First-principles data

According to GGA-PBEsol, MgPd2Ga intermetallic [P4/mmm, No. 123] has a min. optical phonon freq. at Γ (imag. as negative) of 116.3 cm⁻¹.
At the r²SCAN level, NbCoMo4 intermetallic [Cmmm, No. 65] shows a min. optical phonon freq. at Γ (imag. as negative) of 143.0 cm⁻¹.
At the GGA-PBEsol level, ScRhPt2 [P4/mmm] (+2% uniaxial strain along [100]) shows a min. optical phonon freq. at Γ (imag. as negative) of 120.9 cm⁻¹.
According to r2SCAN+D3(BJ), Ga2SeS [R3m] (-0.5% uniaxial strain along [1-100]) has a min. optical phonon freq. at Γ (imag. as negative) of 20.08 cm⁻¹.